DFT (r2SCAN) gives MnMo2S4 [C2/m] a Weiss temperature of -293 K.